Calculated properties

SrHfSi2O7 (space group Cmcm)
functional: PBEsol
remark: without LO-TO splitting
highest zone-center phonon: 1200 cm-1

Pd3Cu (space group #194)
functional: SOGGA
remark: without LO-TO splitting
highest zone-center phonon: 253 cm-1